Compound	Space group	Theory	Remark	Hole effective mass mh* harmonically averaged over directions [m_0]
Ba2HfZrF12	C222	PBEsol	doubtful	1.776